DFT results

| compound | case | theory | remark | result |
|---|---|---|---|---|
| amorphous SiO2 with 4.1 OH per nm² | (cyclopentadienyl)tris(dimethylamido)hafnium adsorbed on a full inhibitor layer of 2,2,6,6-tetramethyl-3,5-heptanedione (enol) (bound by Hthd + OH* → C11H19O2* + H2O; 1.4 per nm²), less one molecule per cell,, 1.45 nm² cell, gas at 10 Pa | transition-state theory on HSE06-D3(BJ)//r²SCAN+rVV10 | not checked against measurements; one patch of a glass that a learned potential made; the slab has a lower form; with estimated vibrations | log10 of the equilibrium fractional coverage by the intact molecule, ignoring reactions (250 °C) -5.3 |
| bare copper(111) | H2O adsorbed on a full inhibitor layer of butylphosphonic acid (bound by BuPO3H2 → PC4H10O3* + ½ H2; 5.4 per nm²), cell footprint 1.48 nm², gas pressure set to 10 Pa | transition-state theory on optB88-vdW//r²SCAN+rVV10 | r2SCAN+rVV10 missed its lab check on layers' densities and losses; includes a rearrangement of the surface | log10 of the equilibrium fractional coverage by the intact molecule, ignoring reactions (250 °C) -13.6 |
| pristine TiN(100) | MoOF4 adsorbed on a full inhibitor layer of acetic acid (bound by AcOH → C2H3O2* + ½ H2; 5.6 per nm²), less one molecule per cell,, cell footprint 1.78 nm², gas pressure set to 10 Pa | transition-state theory on r²SCAN+rVV10 | not checked against measurements; with estimated vibrations | log10 of the equilibrium fractional coverage by the intact molecule, ignoring reactions (400 °C) 0.0 |
| amorphous Si₃N₄ with surface densities of 4.3 NH₂ and 4.3 NH per nm² | MoCl5 adsorbed on a full inhibitor layer of HCOOH (bound by HCOOH + NH2* → CHO2* + NH3; 4.3 per nm²), cell footprint 1.16 nm², gas pressure set to 10 Pa | transition-state theory on rev-vdW-DF2//r²SCAN+rVV10 | not checked against measurements; one patch of a glass that a learned potential made; the slab has a lower form; with estimated vibrations | log10 of the equilibrium fractional coverage by the intact molecule, ignoring reactions (400 °C) -6.7 |
| a-HfO₂ slab with 6.7 surface OH per nm² | H2O adsorbed on a full inhibitor layer of (diethylamino)trimethylsilane (bound by SiMe3(NEt2) + H* → SiC3H9* + C4H11N; 2.5 per nm²), cell footprint 1.19 nm², gas pressure set to 10 Pa | transition-state theory on r²SCAN+rVV10 | this method missed its lab check on layers' densities and losses; one patch of a glass that a learned potential made | log10 of the equilibrium fractional coverage by the intact molecule, ignoring reactions (250 °C) -4.4 |
| amorphous Al2O3 with 7.2 OH per nm² | tetrakis(dimethylamido)hafnium adsorbed on a full inhibitor layer of butylphosphonic acid (bound by BuPO3H2 + OH* → PC4H10O3* + H2O; 5.4 per nm²), 1.11 nm² cell, gas at 10 Pa | transition-state theory on optB88-vdW//r²SCAN+rVV10 | not checked against measurements; one patch of a glass that a learned potential made; the reference layer relaxed to a lower form; the slab has a lower form; with estimated vibrations | log10 of the equilibrium fractional coverage by the intact molecule, ignoring reactions (250 °C) -7.1 |
| bare tungsten(110) | Mo(CO)6 adsorbed on a full inhibitor layer of ethanethiol (bound by EtSH → C2H5S* + ½ H2; 6.1 per nm²), less one molecule per cell,, cell footprint 1.48 nm², gas pressure set to 10 Pa | transition-state theory on optB88-vdW//r²SCAN+rVV10 | not checked against measurements; with estimated vibrations | log10 of the equilibrium fractional coverage by the intact molecule, ignoring reactions (250 °C) -9.4 |
| bare ruthenium(0001) | isopropoxodimethylaluminium adsorbed on a full inhibitor layer of bis(dimethylamino)dimethylsilane (bound by SiMe2(NMe2)2 → SiC6H17N2* + ½ H2; 1.9 per nm²), cell footprint 1.57 nm², gas pressure set to 10 Pa | transition-state theory on rev-vdW-DF2//r²SCAN+rVV10 | not checked against measurements; with estimated vibrations | log10 of the equilibrium fractional coverage by the intact molecule, ignoring reactions (250 °C) -5.3 |